Relaxed structures from a DFT study of the reaction O-WF5* + MeOH → O-WF4(OMe)* + HF (co-reactant's ligand exchange; following O-H* + WF6 → O-WF5* + HF; the grafted W is bonded to one O of the surface) on α-cristobalite SiO2(101) with 4.9 single silanols per nm²

They can include metastable forms, forms that only their symmetry keeps from distorting, and reference structures, such as a clean host or a free molecule. Many lattices were held, and may come from another functional. Learned potentials proposed many of the starting structures, and made any amorphous part.

A slab (1 C, 5 F, 19 H, 65 O, 32 Si and 1 W atoms), relaxed in r2SCAN+rVV10 with the first 40 atoms held:
123
Lattice="12.8567 0 0 -2.0524 12.6918 0 0 0 25" pbc="T T F"
H 7.08 2.814 6
H 3.353 5.987 6
H -0.375 9.16 6
H 8.755 12.333 6
H 1.73 0.184 6.474
H 10.859 3.357 6.474
H 7.132 6.53 6.474
H 3.405 9.703 6.474
O 5.86 1.102 7.332
O 2.133 4.275 7.332
O 11.262 7.448 7.332
O 7.535 10.621 7.332
Si 6.589 2.542 7.355
Si 2.862 5.715 7.355
Si -0.866 8.888 7.355
Si 8.264 12.061 7.355
Si 2.254 0.294 7.843
O 9.266 0.518 7.774
Si 11.383 3.467 7.843
O 5.539 3.691 7.774
Si 7.656 6.64 7.843
O 1.812 6.864 7.774
Si 3.929 9.813 7.843
O 10.942 10.037 7.774
O 0 2.816 7.898
O 9.129 5.989 7.898
O 5.402 9.162 7.898
O 1.675 12.335 7.898
Si 5.232 0.017 8.345
O 2.383 1.84 8.29
Si 1.505 3.19 8.345
O 11.512 5.013 8.29
Si 10.634 6.363 8.345
O 7.785 8.186 8.29
Si 6.907 9.536 8.345
O 4.058 11.358 8.29
O 7.806 2.577 8.414
O 4.078 5.75 8.414
O 0.351 8.923 8.414
O 9.48 12.096 8.414
Si 9.111 1.723 8.846
Si 1.643 8.066 8.849
Si 10.776 11.236 8.849
O 10.41 2.679 8.864
Si 5.378 4.893 8.857
O 6.679 5.85 8.866
O 2.957 9.011 8.87
O -0.772 12.187 8.867
O 5.26 0.616 9.848
O 1.559 3.84 9.818
O 10.695 7.02 9.811
O 6.901 10.133 9.854
O 8.953 1.15 10.346
O 1.379 7.497 10.337
O 10.526 10.655 10.331
O 5.204 4.323 10.361
O 0.226 2.064 11.196
O 9.248 5.315 11.168
Si 10.038 6.727 11.246
Si 4.654 0.323 11.317
Si 0.935 3.517 11.265
Si 6.343 9.879 11.347
O 1.902 11.56 11.317
O 5.539 8.473 11.379
O -0.142 4.662 11.633
O 9.011 7.913 11.604
O 3.608 1.494 11.694
Si 9.516 1.381 11.848
Si -1.731 10.792 11.829
O 5.338 11.082 11.765
Si 5.713 4.477 11.893
O 3.405 6.959 11.901
Si 1.925 7.605 11.851
O -0.261 10.133 11.86
O 10.974 0.737 12.06
O 7.205 3.891 12.081
O 9.625 2.943 12.234
Si 12.532 1.048 12.342
Si 8.746 4.294 12.327
O 5.792 6.032 12.342
O -1.579 12.343 12.256
O 5.85 0.395 12.417
O 2.11 3.556 12.373
O 11.204 6.707 12.365
Si 4.893 7.367 12.369
O 2.083 9.136 12.359
O 7.543 9.904 12.426
Si 1.224 10.517 12.373
O 8.472 0.625 12.82
Si 3.403 2.677 12.787
O 4.707 3.634 12.834
Si -0.364 5.813 12.753
O 0.936 6.775 12.827
Si 8.855 9.02 12.781
O 10.134 10.006 12.833
Si 5.166 12.321 12.78
O -0.119 1.751 13.797
O 8.945 5.019 13.776
O 1.121 11.197 13.824
O 4.854 7.939 13.903
H 9.839 4.965 14.149
H 4.068 8.465 14.144
H 0.765 1.67 14.185
O 3.016 2.066 14.242
O -0.75 5.126 14.177
H 8.709 7.317 14.203
O 8.637 8.281 14.206
O 5.027 11.783 14.32
H -0.379 4.256 14.365
H 1.77 11.089 14.534
H 3.564 1.378 14.636
H 5.609 8.874 15.063
F 3.579 9.827 15.158
O 5.864 9.56 15.729
F 2.747 11.839 15.858
W 4.567 11.271 16.026
H 7.009 8.009 16.432
H 7.778 9.615 16.536
F 6.542 0.335 16.645
C 6.851 9.061 16.663
F 6.253 11.595 16.772
F 4.115 10.432 17.614
H 6.462 9.18 17.673

A slab (1 C, 5 F, 19 H, 65 O, 32 Si and 1 W atoms), relaxed in r2SCAN+rVV10 with the first 40 atoms held:
123
Lattice="12.8567 0 0 -2.0524 12.6918 0 0 0 25" pbc="T T F"
H 7.08 2.814 6
H 3.353 5.987 6
H -0.375 9.16 6
H 8.755 12.333 6
H 1.73 0.184 6.474
H 10.859 3.357 6.474
H 7.132 6.53 6.474
H 3.405 9.703 6.474
O 5.86 1.102 7.332
O 2.133 4.275 7.332
O 11.262 7.448 7.332
O 7.535 10.621 7.332
Si 6.589 2.542 7.355
Si 2.862 5.715 7.355
Si -0.866 8.888 7.355
Si 8.264 12.061 7.355
Si 2.254 0.294 7.843
O 9.266 0.518 7.774
Si 11.383 3.467 7.843
O 5.539 3.691 7.774
Si 7.656 6.64 7.843
O 1.812 6.864 7.774
Si 3.929 9.813 7.843
O 10.942 10.037 7.774
O 0 2.816 7.898
O 9.129 5.989 7.898
O 5.402 9.162 7.898
O 1.675 12.335 7.898
Si 5.232 0.017 8.345
O 2.383 1.84 8.29
Si 1.505 3.19 8.345
O 11.512 5.013 8.29
Si 10.634 6.363 8.345
O 7.785 8.186 8.29
Si 6.907 9.536 8.345
O 4.058 11.358 8.29
O 7.806 2.577 8.414
O 4.078 5.75 8.414
O 0.351 8.923 8.414
O 9.48 12.096 8.414
Si 9.111 1.724 8.846
Si 1.645 8.063 8.849
O 10.41 2.68 8.864
Si 5.378 4.893 8.855
O 6.679 5.85 8.865
O 2.954 9.015 8.868
Si 10.779 11.237 8.856
O -0.773 12.191 8.865
O 5.251 0.617 9.846
O 1.536 3.835 9.822
O 10.666 7.023 9.814
O 6.919 10.155 9.84
O 8.941 1.161 10.347
O 1.41 7.457 10.327
O 5.192 4.33 10.359
O 10.565 10.672 10.353
O 0.126 2.131 11.228
O 9.176 5.365 11.19
Si 9.982 6.77 11.246
Si 4.582 0.385 11.297
Si 0.875 3.567 11.265
O 5.444 8.527 11.287
Si 6.264 9.927 11.292
O 1.71 11.684 11.298
O 3.598 1.623 11.621
O -0.171 4.751 11.601
O 8.968 7.978 11.584
O 5.269 11.156 11.633
Si 9.438 1.41 11.869
Si 5.671 4.533 11.895
Si 1.892 7.652 11.858
Si 11.061 10.851 11.887
O 3.364 7.01 12.048
O 10.893 0.775 12.128
O 7.148 3.935 12.132
O -0.334 10.201 12.081
O 9.556 2.977 12.236
O 2.045 9.214 12.224
O 5.772 6.104 12.284
Si 4.88 7.442 12.348
O -1.656 12.411 12.286
O 5.744 0.387 12.432
Si 12.448 1.115 12.383
O 2.037 3.608 12.391
Si 8.693 4.335 12.352
O 11.135 6.756 12.378
O 7.405 9.911 12.435
Si 1.205 10.588 12.391
Si -0.413 5.877 12.744
Si 5.077 12.318 12.738
O 8.352 0.666 12.801
Si 3.356 2.748 12.763
O 4.63 3.745 12.847
O 0.862 6.871 12.829
Si 8.751 9.067 12.768
O 10.003 10.084 12.84
O -0.183 1.826 13.831
O 8.92 5.054 13.799
O 4.916 8.101 13.855
O 1.449 11.211 13.864
H 0.708 1.749 14.203
O 3 2.05 14.188
H 9.81 4.967 14.174
O -0.781 5.16 14.157
H 8.699 7.362 14.209
O 8.469 8.301 14.175
H 5.748 8.467 14.188
O 5.004 11.628 14.219
H -0.412 4.284 14.326
H 3.488 1.262 14.451
H 1.943 10.637 14.475
H 3.687 8.828 14.627
F 2.985 9.246 15.124
F 7.439 11.797 15.22
W 5.729 11.597 15.938
O 5.917 9.766 16.035
F 7.755 0.76 16.107
H 7.367 8.409 16.513
F 4.027 11.591 16.677
C 6.416 8.769 16.911
H 5.689 7.955 16.954
F 6.479 11.619 17.653
H 6.558 9.21 17.901

A slab (1 C, 5 F, 19 H, 65 O, 32 Si and 1 W atoms), relaxed in r2SCAN+rVV10 with the first 40 atoms held:
123
Lattice="12.8567 0 0 -2.0524 12.6918 0 0 0 25" pbc="T T F"
H 7.08 2.814 6
H 3.353 5.987 6
H -0.375 9.16 6
H 8.755 12.333 6
H 1.73 0.184 6.474
H 10.859 3.357 6.474
H 7.132 6.53 6.474
H 3.405 9.703 6.474
O 5.86 1.102 7.332
O 2.133 4.275 7.332
O 11.262 7.448 7.332
O 7.535 10.621 7.332
Si 6.589 2.542 7.355
Si 2.862 5.715 7.355
Si -0.866 8.888 7.355
Si 8.264 12.061 7.355
Si 2.254 0.294 7.843
O 9.266 0.518 7.774
Si 11.383 3.467 7.843
O 5.539 3.691 7.774
Si 7.656 6.64 7.843
O 1.812 6.864 7.774
Si 3.929 9.813 7.843
O 10.942 10.037 7.774
O 0 2.816 7.898
O 9.129 5.989 7.898
O 5.402 9.162 7.898
O 1.675 12.335 7.898
Si 5.232 0.017 8.345
O 2.383 1.84 8.29
Si 1.505 3.19 8.345
O 11.512 5.013 8.29
Si 10.634 6.363 8.345
O 7.785 8.186 8.29
Si 6.907 9.536 8.345
O 4.058 11.358 8.29
O 7.806 2.577 8.414
O 4.078 5.75 8.414
O 0.351 8.923 8.414
O 9.48 12.096 8.414
Si 10.773 11.237 8.845
Si 9.109 1.722 8.851
O 10.41 2.677 8.865
Si 5.378 4.892 8.856
O 6.68 5.848 8.865
Si 1.649 8.065 8.857
O 2.956 9.018 8.866
O -0.773 12.185 8.871
O 5.263 0.646 9.832
O 1.543 3.829 9.825
O 10.681 7.015 9.816
O 6.922 10.157 9.838
O 10.495 10.655 10.326
O 8.947 1.154 10.357
O 5.194 4.312 10.353
O 1.44 7.504 10.357
O 0.167 2.098 11.231
O 9.23 5.323 11.194
Si 4.619 0.368 11.284
Si 0.906 3.54 11.275
Si 10.018 6.736 11.253
O 5.53 8.487 11.316
Si 6.311 9.9 11.308
O 1.842 11.617 11.254
O 3.587 1.554 11.643
O -0.148 4.71 11.634
O 8.998 7.935 11.606
O 5.301 11.112 11.674
Si 11.078 10.812 11.821
Si 9.467 1.376 11.877
Si 5.688 4.5 11.887
Si 1.939 7.678 11.892
O -0.316 10.147 11.886
O 10.929 0.746 12.12
O 7.174 3.9 12.097
O 3.416 7.058 12.061
O 9.574 2.938 12.266
Si 8.712 4.302 12.349
O 5.789 6.057 12.294
O 2.029 9.226 12.341
Si 1.177 10.603 12.338
O -1.628 12.359 12.255
O 5.803 0.415 12.395
Si 12.489 1.071 12.372
O 2.071 3.573 12.396
O 11.18 6.737 12.377
Si 4.944 7.432 12.411
O 7.498 9.934 12.409
Si 5.1 12.303 12.735
O 8.414 0.6 12.832
Si 3.38 2.699 12.776
O 4.668 3.676 12.834
Si -0.368 5.861 12.753
O 0.913 6.843 12.831
Si 8.799 9.043 12.77
O 10.086 10.037 12.852
O 1.178 11.385 13.746
O -0.128 1.733 13.838
O 8.919 5.029 13.796
O 5.023 8.064 13.897
H 0.782 1.702 14.172
O 3.016 2.028 14.209
H 9.811 4.963 14.169
O -0.747 5.189 14.187
O 8.54 8.325 14.201
O 4.889 11.643 14.225
H 8.697 7.373 14.253
H 5.877 8.198 14.322
H -0.65 8.558 14.271
H -0.322 4.356 14.421
H 0.468 11.112 14.381
H 3.527 1.267 14.515
H 11.144 10.556 14.783
O -0.853 10.423 15.203
C -0.627 9.007 15.27
F 3.117 10.028 15.459
H 0.363 8.866 15.704
F 3.031 12.646 15.762
H -1.374 8.524 15.905
W 4.329 11.325 15.95
F 5.605 10.01 16.199
F 5.522 12.573 16.616
F 3.738 11.11 17.692

A slab (1 C, 5 F, 19 H, 65 O, 32 Si and 1 W atoms), relaxed in r2SCAN+rVV10 with the first 40 atoms held:
123
Lattice="12.8567 0 0 -2.0524 12.6918 0 0 0 25" pbc="T T F"
H 7.08 2.814 6
H 3.353 5.987 6
H -0.375 9.16 6
H 8.755 12.333 6
H 1.73 0.184 6.474
H 10.859 3.357 6.474
H 7.132 6.53 6.474
H 3.405 9.703 6.474
O 5.86 1.102 7.332
O 2.133 4.275 7.332
O 11.262 7.448 7.332
O 7.535 10.621 7.332
Si 6.589 2.542 7.355
Si 2.862 5.715 7.355
Si -0.866 8.888 7.355
Si 8.264 12.061 7.355
Si 2.254 0.294 7.843
O 9.266 0.518 7.774
Si 11.383 3.467 7.843
O 5.539 3.691 7.774
Si 7.656 6.64 7.843
O 1.812 6.864 7.774
Si 3.929 9.813 7.843
O 10.942 10.037 7.774
O 0 2.816 7.898
O 9.129 5.989 7.898
O 5.402 9.162 7.898
O 1.675 12.335 7.898
Si 5.232 0.017 8.345
O 2.383 1.84 8.29
Si 1.505 3.19 8.345
O 11.512 5.013 8.29
Si 10.634 6.363 8.345
O 7.785 8.186 8.29
Si 6.907 9.536 8.345
O 4.058 11.358 8.29
O 7.806 2.577 8.414
O 4.078 5.75 8.414
O 0.351 8.923 8.414
O 9.48 12.096 8.414
Si 9.111 1.722 8.848
Si 5.379 4.892 8.85
O 10.409 2.679 8.866
O 6.679 5.851 8.864
Si 1.65 8.064 8.853
O 2.953 9.022 8.867
Si 10.778 11.237 8.852
O -0.773 12.19 8.867
O 5.218 0.63 9.846
O 1.53 3.852 9.81
O 10.671 7.016 9.817
O 6.915 10.178 9.829
O 5.209 4.289 10.338
O 1.453 7.475 10.344
O 10.552 10.659 10.342
O 8.952 1.149 10.354
O 0.138 2.146 11.229
O 9.191 5.373 11.221
Si 4.573 0.438 11.317
Si 0.876 3.589 11.255
Si 9.996 6.779 11.255
O 5.453 8.553 11.279
Si 6.274 9.943 11.288
O 1.738 11.716 11.362
O -0.181 4.769 11.586
O 8.985 7.991 11.583
O 5.278 11.173 11.644
O 3.588 1.664 11.668
Si 9.474 1.403 11.868
Si 5.699 4.539 11.861
Si 1.944 7.662 11.877
Si 11.077 10.842 11.864
O -0.319 10.18 12.024
O 10.927 0.772 12.14
O 7.165 3.91 12.129
O 3.418 7.043 12.091
O 9.58 2.97 12.225
O 5.839 6.114 12.175
O -1.623 12.404 12.246
O 2.059 9.226 12.267
O 5.789 0.471 12.402
Si 12.49 1.109 12.376
O 2.039 3.654 12.366
Si 8.706 4.322 12.359
O 11.151 6.775 12.388
Si 4.953 7.452 12.369
O 7.442 9.962 12.403
Si 1.201 10.589 12.397
Si -0.392 5.893 12.735
Si 5.089 12.36 12.708
O 8.403 0.652 12.83
Si 3.36 2.818 12.799
O 4.646 3.807 12.84
O 0.893 6.873 12.825
Si 8.76 9.089 12.756
O 10.033 10.085 12.844
O -0.117 1.786 13.835
O 8.926 4.99 13.831
O 5.115 8.038 13.868
O 1.369 11.221 13.879
H 0.785 1.735 14.189
O 3.038 2.198 14.244
H 9.835 4.954 14.166
O -0.759 5.177 14.152
H 6.01 8.166 14.21
O 8.425 8.349 14.162
O 4.913 11.684 14.21
H -0.334 4.333 14.348
H 8.766 7.457 14.295
H 6.478 2.378 14.645
H 1.541 10.623 14.612
H 3.733 2.258 14.956
H 6.059 3.929 15.4
F 3.474 9.883 15.546
C 6.185 2.863 15.584
F 6.152 9.895 15.734
W 4.793 11.118 15.945
O 4.928 2.367 16.064
H 5.058 1.451 16.339
H 6.968 2.717 16.333
F 3.406 12.322 16.319
F 5.976 12.427 16.493
F 4.684 10.579 17.714

A slab (1 C, 5 F, 19 H, 65 O, 32 Si and 1 W atoms), relaxed in r2SCAN+rVV10 with the first 40 atoms held:
123
Lattice="12.8567 0 0 -2.0524 12.6918 0 0 0 25" pbc="T T F"
H 7.08 2.814 6
H 3.353 5.987 6
H -0.375 9.16 6
H 8.755 12.333 6
H 1.73 0.184 6.474
H 10.859 3.357 6.474
H 7.132 6.53 6.474
H 3.405 9.703 6.474
O 5.86 1.102 7.332
O 2.133 4.275 7.332
O 11.262 7.448 7.332
O 7.535 10.621 7.332
Si 6.589 2.542 7.355
Si 2.862 5.715 7.355
Si -0.866 8.888 7.355
Si 8.264 12.061 7.355
Si 2.254 0.294 7.843
O 9.266 0.518 7.774
Si 11.383 3.467 7.843
O 5.539 3.691 7.774
Si 7.656 6.64 7.843
O 1.812 6.864 7.774
Si 3.929 9.813 7.843
O 10.942 10.037 7.774
O 0 2.816 7.898
O 9.129 5.989 7.898
O 5.402 9.162 7.898
O 1.675 12.335 7.898
Si 5.232 0.017 8.345
O 2.383 1.84 8.29
Si 1.505 3.19 8.345
O 11.512 5.013 8.29
Si 10.634 6.363 8.345
O 7.785 8.186 8.29
Si 6.907 9.536 8.345
O 4.058 11.358 8.29
O 7.806 2.577 8.414
O 4.078 5.75 8.414
O 0.351 8.923 8.414
O 9.48 12.096 8.414
Si 10.773 11.237 8.846
Si 9.109 1.722 8.85
O 10.41 2.678 8.866
Si 5.378 4.892 8.856
O 6.681 5.848 8.866
Si 1.649 8.065 8.857
O 2.955 9.018 8.866
O -0.773 12.185 8.87
O 5.261 0.644 9.832
O 1.542 3.829 9.826
O 10.679 7.014 9.817
O 6.924 10.156 9.839
O 10.498 10.654 10.326
O 8.948 1.155 10.357
O 5.194 4.313 10.354
O 1.439 7.503 10.356
O 0.161 2.103 11.233
O 9.228 5.324 11.195
Si 4.614 0.37 11.284
Si 0.903 3.544 11.275
Si 10.015 6.738 11.253
O 5.523 8.487 11.311
Si 6.307 9.899 11.306
O 1.83 11.623 11.258
O 3.586 1.561 11.641
O -0.15 4.716 11.632
O 8.994 7.936 11.604
O 5.297 11.114 11.665
Si 11.075 10.812 11.825
Si 9.466 1.376 11.877
Si 5.686 4.503 11.888
Si 1.937 7.678 11.891
O -0.319 10.145 11.897
O 10.927 0.748 12.125
O 7.171 3.903 12.102
O 3.413 7.055 12.061
O 9.57 2.938 12.268
O 5.788 6.061 12.294
O 2.031 9.227 12.336
Si 1.175 10.602 12.342
O -1.628 12.361 12.251
O 5.799 0.415 12.395
Si 12.488 1.072 12.373
O 2.066 3.576 12.398
Si 8.71 4.303 12.351
O 11.176 6.739 12.378
Si 4.94 7.433 12.409
O 7.488 9.929 12.412
Si 5.097 12.302 12.73
O 8.411 0.598 12.829
Si 3.378 2.704 12.776
O 4.664 3.682 12.836
Si -0.37 5.866 12.752
O 0.91 6.848 12.831
Si 8.794 9.043 12.769
O 10.077 10.04 12.851
O -0.125 1.729 13.842
O 8.919 5.029 13.798
O 1.184 11.379 13.754
O 5.017 8.068 13.894
H 0.788 1.705 14.168
O 3.015 2.029 14.208
H 9.812 4.964 14.168
O -0.747 5.195 14.187
H 8.691 7.368 14.246
O 8.54 8.322 14.2
O 4.89 11.634 14.217
H 5.872 8.214 14.313
H -0.837 8.506 14.254
H -0.31 4.371 14.429
H 0.497 11.079 14.399
H 3.532 1.271 14.513
H -1.68 10.527 14.912
C -0.597 8.929 15.234
O -0.789 10.352 15.239
H 0.455 8.75 15.455
F 3.111 10.05 15.485
F 3.056 12.676 15.753
W 4.34 11.342 15.949
H -1.215 8.452 16
F 5.6 10.013 16.204
F 5.554 12.584 16.586
F 3.765 11.162 17.7

A slab (1 C, 5 F, 19 H, 65 O, 32 Si and 1 W atoms), relaxed in r2SCAN+rVV10 with the first 40 atoms held:
123
Lattice="12.8567 0 0 -2.0524 12.6918 0 0 0 25" pbc="T T F"
H 7.08 2.814 6
H 3.353 5.987 6
H -0.375 9.16 6
H 8.755 12.333 6
H 1.73 0.184 6.474
H 10.859 3.357 6.474
H 7.132 6.53 6.474
H 3.405 9.703 6.474
O 5.86 1.102 7.332
O 2.133 4.275 7.332
O 11.262 7.448 7.332
O 7.535 10.621 7.332
Si 6.589 2.542 7.355
Si 2.862 5.715 7.355
Si -0.866 8.888 7.355
Si 8.264 12.061 7.355
Si 2.254 0.294 7.843
O 9.266 0.518 7.774
Si 11.383 3.467 7.843
O 5.539 3.691 7.774
Si 7.656 6.64 7.843
O 1.812 6.864 7.774
Si 3.929 9.813 7.843
O 10.942 10.037 7.774
O 0 2.816 7.898
O 9.129 5.989 7.898
O 5.402 9.162 7.898
O 1.675 12.335 7.898
Si 5.232 0.017 8.345
O 2.383 1.84 8.29
Si 1.505 3.19 8.345
O 11.512 5.013 8.29
Si 10.634 6.363 8.345
O 7.785 8.186 8.29
Si 6.907 9.536 8.345
O 4.058 11.358 8.29
O 7.806 2.577 8.414
O 4.078 5.75 8.414
O 0.351 8.923 8.414
O 9.48 12.096 8.414
Si 9.109 1.721 8.847
Si 10.779 11.239 8.844
O 10.408 2.679 8.866
Si 5.377 4.892 8.85
O 6.681 5.847 8.868
Si 1.648 8.064 8.854
O 2.954 9.018 8.869
O -0.772 12.192 8.866
O 5.265 0.643 9.835
O 1.562 3.842 9.819
O 10.641 7.008 9.826
O 6.923 10.147 9.843
O 8.948 1.132 10.345
O 5.187 4.293 10.34
O 1.422 7.489 10.345
O 10.555 10.655 10.325
O 0.156 2.132 11.202
Si 4.637 0.372 11.294
Si 0.916 3.559 11.265
O 9.239 5.356 11.292
Si 10.027 6.776 11.298
O 5.523 8.485 11.321
Si 6.334 9.881 11.323
O 1.843 11.63 11.277
O -0.124 4.737 11.621
O 3.61 1.555 11.667
O 9.024 7.97 11.695
O 5.31 11.093 11.687
Si -1.719 10.846 11.822
Si 9.501 1.353 11.851
Si 5.703 4.476 11.862
Si 1.971 7.631 11.863
O -0.261 10.164 11.923
O 3.445 6.991 11.968
O 10.961 0.719 12.079
O 7.18 3.843 12.057
O 9.606 2.919 12.222
O -1.54 12.41 12.193
Si 12.515 1.078 12.335
Si 8.709 4.253 12.347
O 5.838 6.032 12.264
O 2.1 9.183 12.307
Si 1.249 10.556 12.34
O 5.835 0.415 12.393
O 2.078 3.568 12.392
O 11.228 6.767 12.377
Si 4.957 7.39 12.381
O 7.51 9.932 12.422
Si 5.134 12.302 12.721
O 8.451 0.59 12.825
Si 3.392 2.712 12.785
O 4.683 3.686 12.836
Si -0.341 5.873 12.757
O 0.96 6.83 12.843
Si 8.857 9.122 12.841
O 10.119 10.131 12.833
O -0.133 1.747 13.806
O 1.349 11.272 13.792
O 8.815 4.85 13.872
O 5.055 7.98 13.879
H 0.759 1.677 14.176
O 3.042 2.066 14.233
H 9.714 5.021 14.193
O -0.73 5.17 14.174
O 4.933 11.678 14.244
O 8.783 8.541 14.331
H -0.349 4.304 14.359
H 5.673 7.497 14.462
H 3.622 1.384 14.593
H 8.085 7.903 14.59
H 1.587 10.732 14.552
H 7.555 5.901 14.689
O 7.081 6.624 15.147
F 5.223 0.249 15.681
F 3.138 10.337 15.754
W 4.46 11.626 16.009
F 7.77 0.215 16.433
F 5.64 10.277 16.425
C 7.308 6.503 16.558
H 8.379 6.51 16.779
H 6.855 5.587 16.943
H 6.841 7.365 17.032
F 3.924 11.718 17.784

A slab (5 F, 15 H, 64 O, 32 Si and 1 W atoms), relaxed in r2SCAN+rVV10 with the first 40 atoms held:
117
Lattice="12.8567 0 0 -2.0524 12.6918 0 0 0 25" pbc="T T F"
H 7.08 2.814 6
H 3.353 5.987 6
H -0.375 9.16 6
H 8.755 12.333 6
H 1.73 0.184 6.474
H 10.859 3.357 6.474
H 7.132 6.53 6.474
H 3.405 9.703 6.474
O 5.86 1.102 7.332
O 2.133 4.275 7.332
O 11.262 7.448 7.332
O 7.535 10.621 7.332
Si 6.589 2.542 7.355
Si 2.862 5.715 7.355
Si -0.866 8.888 7.355
Si 8.264 12.061 7.355
Si 2.254 0.294 7.843
O 9.266 0.518 7.774
Si 11.383 3.467 7.843
O 5.539 3.691 7.774
Si 7.656 6.64 7.843
O 1.812 6.864 7.774
Si 3.929 9.813 7.843
O 10.942 10.037 7.774
O 0 2.816 7.898
O 9.129 5.989 7.898
O 5.402 9.162 7.898
O 1.675 12.335 7.898
Si 5.232 0.017 8.345
O 2.383 1.84 8.29
Si 1.505 3.19 8.345
O 11.512 5.013 8.29
Si 10.634 6.363 8.345
O 7.785 8.186 8.29
Si 6.907 9.536 8.345
O 4.058 11.358 8.29
O 7.806 2.577 8.414
O 4.078 5.75 8.414
O 0.351 8.923 8.414
O 9.48 12.096 8.414
Si 9.11 1.722 8.846
Si 10.778 11.238 8.847
O 10.41 2.678 8.866
Si 5.377 4.891 8.853
O 6.679 5.848 8.867
Si 1.648 8.065 8.851
O 2.954 9.019 8.869
O -0.771 12.189 8.867
O 5.267 0.636 9.838
O 1.557 3.843 9.817
O 10.647 7.009 9.825
O 6.912 10.155 9.84
O 8.952 1.129 10.341
O 5.18 4.296 10.342
O 1.425 7.496 10.346
O 10.553 10.659 10.335
O 0.177 2.116 11.206
Si 4.635 0.375 11.296
Si 0.915 3.557 11.264
O 9.226 5.353 11.266
Si 10.017 6.765 11.291
O 5.52 8.486 11.322
Si 6.32 9.89 11.315
O 1.843 11.63 11.292
O -0.136 4.726 11.62
O 3.606 1.559 11.659
O 9.018 7.972 11.668
O 5.296 11.097 11.693
Si 9.503 1.374 11.845
Si -1.736 10.835 11.839
Si 5.711 4.476 11.864
Si 1.951 7.633 11.869
O -0.272 10.16 11.948
O 7.182 3.84 12.037
O 3.427 6.999 12.006
O 10.96 0.732 12.083
O 9.609 2.936 12.206
O -1.563 12.394 12.229
Si 12.514 1.081 12.346
O 5.829 6.039 12.25
O 2.086 9.184 12.328
Si 1.238 10.562 12.349
O 5.826 0.418 12.403
O 2.082 3.583 12.385
Si 8.705 4.273 12.361
O 11.211 6.753 12.381
Si 4.952 7.385 12.376
O 7.498 9.942 12.411
Si 5.136 12.32 12.72
O 8.451 0.606 12.814
Si 3.391 2.719 12.775
O 4.684 3.686 12.835
Si -0.358 5.859 12.761
O 0.935 6.834 12.839
Si 8.83 9.106 12.82
O 10.111 10.092 12.849
O -0.13 1.764 13.81
O 1.358 11.299 13.794
O 8.792 4.871 13.859
O 5.139 7.933 13.89
H 0.77 1.724 14.167
O 3.022 2.056 14.214
H 9.66 5.096 14.215
O -0.701 5.157 14.184
O 4.967 11.699 14.246
H -0.407 4.248 14.319
H 4.428 8.42 14.319
O 8.686 8.489 14.301
H 3.549 1.313 14.53
H 7.843 8.096 14.549
H 1.284 10.763 14.588
F 3.451 9.826 15.349
F 3.08 12.357 15.947
W 4.553 11.224 15.961
F 5.93 10.004 16.063
F 5.619 12.535 16.678
F 4.039 10.747 17.675

A slab (5 F, 15 H, 64 O, 32 Si and 1 W atoms), relaxed in r2SCAN+rVV10 with the first 40 atoms held:
117
Lattice="12.8567 0 0 -2.0524 12.6918 0 0 0 25" pbc="T T F"
H 7.08 2.814 6
H 3.353 5.987 6
H -0.375 9.16 6
H 8.755 12.333 6
H 1.73 0.184 6.474
H 10.859 3.357 6.474
H 7.132 6.53 6.474
H 3.405 9.703 6.474
O 5.86 1.102 7.332
O 2.133 4.275 7.332
O 11.262 7.448 7.332
O 7.535 10.621 7.332
Si 6.589 2.542 7.355
Si 2.862 5.715 7.355
Si -0.866 8.888 7.355
Si 8.264 12.061 7.355
Si 2.254 0.294 7.843
O 9.266 0.518 7.774
Si 11.383 3.467 7.843
O 5.539 3.691 7.774
Si 7.656 6.64 7.843
O 1.812 6.864 7.774
Si 3.929 9.813 7.843
O 10.942 10.037 7.774
O 0 2.816 7.898
O 9.129 5.989 7.898
O 5.402 9.162 7.898
O 1.675 12.335 7.898
Si 5.232 0.017 8.345
O 2.383 1.84 8.29
Si 1.505 3.19 8.345
O 11.512 5.013 8.29
Si 10.634 6.363 8.345
O 7.785 8.186 8.29
Si 6.907 9.536 8.345
O 4.058 11.358 8.29
O 7.806 2.577 8.414
O 4.078 5.75 8.414
O 0.351 8.923 8.414
O 9.48 12.096 8.414
Si 9.11 1.722 8.848
Si 10.778 11.238 8.847
O 10.41 2.677 8.866
Si 5.377 4.892 8.854
O 6.68 5.849 8.867
Si 1.647 8.064 8.852
O 2.955 9.017 8.869
O -0.772 12.19 8.867
O 5.261 0.638 9.837
O 1.557 3.836 9.821
O 10.667 7.013 9.819
O 6.916 10.147 9.845
O 8.945 1.143 10.35
O 1.418 7.484 10.341
O 10.545 10.659 10.332
O 5.185 4.313 10.35
O 0.171 2.107 11.209
O 9.244 5.324 11.22
Si 4.627 0.363 11.293
Si 0.915 3.544 11.267
Si 10.025 6.744 11.271
O 5.525 8.478 11.322
Si 6.335 9.878 11.327
O 1.829 11.621 11.272
O -0.134 4.716 11.623
O 9.005 7.935 11.64
O 3.601 1.547 11.668
O 5.313 11.082 11.712
Si -1.742 10.828 11.837
Si 9.49 1.369 11.86
Si 5.701 4.483 11.877
Si 1.945 7.626 11.864
O -0.278 10.158 11.93
O 3.418 6.978 11.991
O 10.95 0.731 12.087
O 7.183 3.872 12.058
O 9.594 2.929 12.246
O -1.577 12.385 12.236
Si 8.715 4.283 12.348
O 5.796 6.037 12.311
O 2.081 9.177 12.31
Si 1.232 10.553 12.34
O 5.823 0.402 12.393
Si 12.505 1.074 12.35
O 2.08 3.568 12.391
O 11.205 6.739 12.374
Si 4.931 7.401 12.373
O 7.515 9.906 12.422
Si 5.127 12.304 12.732
O 8.441 0.595 12.825
Si 3.389 2.705 12.786
O 4.684 3.672 12.838
Si -0.36 5.851 12.758
O 0.933 6.824 12.84
Si 8.847 9.059 12.806
O 10.103 10.074 12.838
O -0.14 1.76 13.812
O 8.848 4.961 13.819
O 5.056 8.116 13.824
O 1.335 11.273 13.789
H 0.75 1.687 14.187
O 3.03 2.063 14.233
H 9.741 5.029 14.188
O -0.724 5.151 14.18
H -0.382 4.264 14.341
H 8.339 7.52 14.34
O 8.746 8.388 14.269
O 4.925 11.706 14.264
H 3.616 1.395 14.609
H 4.752 7.656 14.61
H 1.583 10.743 14.553
F 5.158 0.266 15.645
F 3.135 10.35 15.749
W 4.419 11.681 16.022
F 7.692 0.299 16.45
F 5.609 10.357 16.479
F 3.834 11.778 17.779
